First-principles data

Compound, System, Theory, Remark, ¹⁷O QCC (C_Q) [MHz], η_Q
low-density a-InGaZnO4 (ρ = 4.75 g/cm³), "O atom (neighbours Ga at 1.91 Å (which has 4 O), In at 1.99 Å (4 O), In at 2.04 Å (5 O); 2.8 Å from the defect) at an O vacancy holding one H (charge +1; as H on metal; the missing O was bonded to 2 In and 1 Ga; nearest metals Ga at 1.8 Å, In at 2.3 Å, In at 2.7 Å, Zn at 3.2 Å and In at 3.5 Å)", DFT-r2SCAN, such values missed their lab check; a learned potential made the glass, 5.29, 0.35